First-principles data

## U2Ta6O19 (Cmcm, orthorhombic)
r2SCAN+U results
distance between the nearest tantalum and oxygen atoms: 1.91 Å
distance between the nearest uranium and oxygen atoms: 2.24 Å

## Sr2ZnSnN (P21/m, monoclinic)
r2SCAN+rVV10 results
C46: 1.1 GPa

## La2Mn2C3 (C2/m, monoclinic)
r²SCAN results
distance between the nearest manganese and carbon atoms: 1.88 Å
distance between the nearest lanthanum and carbon atoms: 2.59 Å

## CuZn3 (Pmmn, orthorhombic)
r²SCAN results
partial DOS of Cu 3d states at EF per eV and Cu atom: 0.062
partial DOS of Zn 3d states at EF per eV and Zn atom: 0.005

## RbLi2F3 (I4/mmm, tetragonal)
r²SCAN results
mn* parallel to the (001) plane: 0.60 m0
me*[001]: 0.55 m0

## LaAg2Zn10 (Fmmm, orthorhombic)
r²SCAN results
density of electronic states at εF: 0.33 per eV per atom

## Sc2Ni3Rh3 (Pmmm)
r²SCAN results
interband contribution to ε2 at 0.5 eV: 46
interband contribution to ε2 at 0.75 eV: 48
interband contribution to ε2 at 1 eV: 49
interband contribution to ε2 at 1.25 eV: 41
interband contribution to ε2 at 1.5 eV: 24
interband contribution to ε2 at 2 eV: 22

## Ba4SrTe5 (I4/mmm, tetragonal)
r2SCAN+rVV10 results
atomic volume: 42.0 Å^3/atom

## Rb2NbI4Cl2 (C2/m, monoclinic)
r2SCAN+rVV10 results
mean Bader charge on rubidium atoms: 0.85 e
mean Bader charge on niobium atoms: 1.87 e
mean Bader charge on iodine atoms: -0.58 e
mean Bader charge on chlorine atoms: -0.63 e

## Fe8N (I4/mmm)
r²SCAN results
partial DOS of Fe 3d states at EF per eV and Fe atom: 0.34
partial DOS of N 2p states at EF per eV and N atom: 0.19

## OsC3O3I2 (C2/m)
r2SCAN+rVV10 results
modulus of rigidity: 6.0 GPa
E-modulus: 15.2 GPa
Poisson's ratio: 0.26
theoretical density: 4.55 g/cm³
bulk modulus (K): 10.6 GPa
universal anisotropic index: 0.87

## LiPb2US5 (Cmc21, orthorhombic)
r2SCAN+rVV10 shifted to the HSE06 gap results
index of refraction along a at a wavelength of 589 nm: 3.35
refractive index at 589 nm for light polarized along b: 3.35
real part of the refractive index for E ∥ c at 589 nm: 2.95